According to r2SCAN, an ordered substitutional alloy with Ge occupying 1/8 of the Si sites in Si (space group Fd$\bar{3}$m) (neutral Si7Ge cell of symmetry P-43m, in tension along [111], other stresses relaxed) (remark: not checked against measurements; earlier instabilities weren't tested) has an ideal tensile strength (first maximum of the true stress) of 20.5 GPa, an engineering strain corresponding to the ideal tensile strength of 18.8 % and a change in ideal tensile strength relative to the pure host of -4.1 %.
At the PBEsol level, CoSi2 (space group Fm-3m) (fluorite-type structure, under a constant hydrostatic pressure of 4 GPa, in tension along [100], other stresses relaxed, stress and strain counted from the hydrostatic state) (remark: not checked against measurements; in r2SCAN an instability sets in before the peak) shows an ideal tensile strength (first maximum of the true stress) of 45.3 GPa and an engineering strain corresponding to the ideal tensile strength of 57.5 %.
According to RPBE, Cu (space group Fm$\bar{3}$m) (under a constant hydrostatic pressure of 8 GPa, in tension along [100], other stresses relaxed, stress and strain counted from the hydrostatic state) (remark: not checked against measurements; in r2SCAN an instability sets in before the peak) has an ideal tensile strength (first maximum of the true stress) of 29.8 GPa and an engineering strain corresponding to the ideal tensile strength of 40 %.
At the RPBE level, InP (space group F-43m) (under a constant hydrostatic tension of 2 GPa, in tension along [111], other stresses relaxed, stress and strain counted from the hydrostatic state) (remark: not checked against measurements) shows an ideal tensile strength (first maximum of the true stress) of 6.96 GPa and an engineering strain corresponding to the ideal tensile strength of 12.5 %.
According to RPBE, a bcc W bicrystal with interstitial O at its Σ3 (111)[1$\bar{1}$0] symmetric tilt boundary (one O atom per 0.17 nm² of boundary, pulled along its normal at 0 K with the lateral lattice held, 30-site bicrystal 4.5 Å across at its narrowest with boundaries 14 Å apart) (remark: not checked against measurements; usually a few % past an instability) has a σ$_{ideal}$ (peak normal tensile stress) of 19.0 GPa.
According to r2SCAN, Al1 Ru1 (space group Pm$\bar{3}$m) (in tension along [221], other stresses relaxed) (remark: this method missed its lab check; run without spin, though a magnetic state lies lower at the highest stress; in r2SCAN an instability sets in before the peak) has an ideal tensile strength (first maximum of the true stress) of 27.0 GPa and a normalised ideal strength σ$_{id}$/E of 0.084.
According to r2SCAN, an ordered alloy with Y on 1 of 2 Al sites in AlN (space group P63mc) (wurtzite structure, neutral AlYN2 cell of symmetry P3m1, Y fills whole (0001) planes, in tension along [0001], other stresses relaxed) (remark: not checked against measurements; earlier instabilities weren't tested) has an ideal tensile strength (first maximum of the true stress) of 26.3 GPa, an engineering strain corresponding to the ideal tensile strength of 17.5 % and a change in ideal tensile strength relative to the pure host of -38.5 %.
According to PBEsol, Ru1 Si1 (space group Pm$\bar{3}$m) (in tension along [100], other stresses relaxed) (remark: the same calculation in r2SCAN missed its lab check; in r2SCAN an instability sets in before the peak) has an ideal tensile strength (first maximum of the true stress) of 27.7 GPa.
At the RPBE level, Si2 Ti1 (space group Fddd) (C54 structure, axes b < a < c, in tension along [010], other stresses relaxed) (remark: the same calculation in r2SCAN missed its lab check) shows an ideal tensile strength (first maximum of the true stress) of 25.3 GPa.
At the r2SCAN level, Mo (space group Im$\bar{3}$m) (in tension along [211], other stresses relaxed) (remark: this method missed its lab check) shows an ideal tensile strength (first maximum of the true stress) of 28.2 GPa and a normalised ideal strength σ$_{id}$/E of 0.096.
At the r2SCAN level, Hf1 O2 (space group P2$_{1}$/c) (baddeleyite structure, axes a < b < c, β = 100°, in tension along [010], other stresses relaxed) (remark: this method missed its lab check) shows an ideal tensile strength (first maximum of the true stress) of 28.3 GPa and a normalised ideal strength σ$_{id}$/E of 0.103.
At the HSE06 on r2SCAN geometries level, Li1 Nb1 O3 (space group R3c) (LiNbO3-type structure, in tension along [2-1-13], other stresses relaxed) (remark: the same calculation in r2SCAN missed its lab check) shows an ideal tensile strength estimated at the r2SCAN peak strain of 8.73 GPa.
At the PBEsol level, Si2 W1 (space group I4/mmm) (C11b structure, in tension along [101], other stresses relaxed) (remark: the same calculation in r2SCAN missed its lab check; in r2SCAN an instability sets in before the peak) shows an ideal tensile strength (first maximum of the true stress) of 37.4 GPa.
According to PBEsol, O3 Sr1 Ti1 (space group Pm$\bar{3}$m) (cubic perovskite structure, in tension along [110], other stresses relaxed) (remark: the same calculation in r2SCAN missed its lab check; in r2SCAN the structure is unstable, or nearly so, even before it's strained; earlier instabilities weren't tested) has an ideal tensile strength (first maximum of the true stress) of 54.2 GPa.
At the r2SCAN level, the Σ5 (310)[001] symmetric tilt grain boundary in fcc Ag (pulled along its normal at 0 K with the lateral lattice held, 40-site bicrystal 4.1 Å across at its narrowest with boundaries 13 Å apart, 450 eV cutoff) (remark: not checked against measurements; usually a few % past an instability) shows a σ$_{ideal}$ (peak normal tensile stress) of 9.4 GPa.
At the RPBE level, NiSi (space group Pnma) (MnP-type structure, axes b < a < c, in tension along [011], other stresses relaxed) (remark: the same calculation in r2SCAN missed its lab check; the functionals may not fail in the same way; not well converged with the k-mesh, so an early peak may not be real) shows an ideal tensile strength (first maximum of the true stress) of 8.55 GPa.
At the PBEsol level, Mo1 Si2 (space group I4/mmm) (C11b structure, under a constant hydrostatic tension of 2 GPa, in tension along [001], other stresses relaxed, stress and strain counted from the hydrostatic state) (remark: not checked against measurements; in r2SCAN an instability sets in before the peak) shows an ideal tensile strength (first maximum of the true stress) of 34.7 GPa and an engineering strain corresponding to the ideal tensile strength of 17.5 %.
At the PBEsol level, an ordered alloy with Si on 1 of 8 N sites in GaN (space group P63mc) (wurtzite structure, neutral Ga8N7Si cell of symmetry P3m1, in tension along [0001], other stresses relaxed) (remark: not checked against measurements; earlier instabilities weren't tested) shows an ideal tensile strength (first maximum of the true stress) of 21.3 GPa, an engineering strain corresponding to the ideal tensile strength of 10 % and a change in ideal tensile strength relative to the pure host of -36.6 %.
At the r2SCAN level, Mo1 P1 (space group P$\bar{6}$m2) (WC-type structure, in tension along [10-10], other stresses relaxed) (remark: this method missed its lab check) shows an ideal tensile strength (first maximum of the true stress) of 32.8 GPa and a normalised ideal strength σ$_{id}$/E of 0.108.
At the r2SCAN level, Tl substituting for Au at the Σ7 (321)[-111] symmetric tilt grain boundary in fcc Au (one Tl atom per 0.32 nm² of boundary, pulled along its normal at 0 K with the lateral lattice held, 44-site bicrystal 5.1 Å across at its narrowest with boundaries 12 Å apart) (remark: not checked against measurements; a rearranged structure's, as it gave way in part first, so it may depend much on the loading steps; usually a few % past an instability) shows a σ$_{ideal}$ (peak normal tensile stress) of 6.8 GPa.
According to HSE06 on r2SCAN geometries, C1 Si1 (space group F$\bar{4}$3m) (in tension along [111], other stresses relaxed) (remark: the same calculation in r2SCAN missed its lab check) has an ideal tensile strength estimated at the r2SCAN peak strain of 51.3 GPa.
At the r2SCAN level, ZrO2 (space group P42/nmc) (tetragonal structure, in tension along [001], other stresses relaxed) (remark: this method missed its lab check; in r2SCAN an instability sets in before the peak) shows an ideal tensile strength (first maximum of the true stress) of 18.1 GPa and a normalised ideal strength σ$_{id}$/E of 0.063.
According to PBEsol, the Σ3 (111)[1-10] symmetric tilt grain boundary in CsCl-type IrAl (pulled along its normal at 0 K with the lateral lattice held, 32-site bicrystal 4.2 Å across at its narrowest with boundaries 14 Å apart, 450 eV cutoff) (remark: not checked against measurements; usually a few % past an instability) has a σ$_{ideal}$ (peak normal tensile stress) of 29.8 GPa.
According to r2SCAN, Rh (space group Fm-3m) (in tension along [100], other stresses relaxed) (remark: this method missed its lab check; run without spin, though a magnetic state lies lower at the highest stress; in r2SCAN an instability sets in before the peak) has an ideal tensile strength (first maximum of the true stress) of 36.5 GPa and a normalised ideal strength σ$_{id}$/E of 0.110.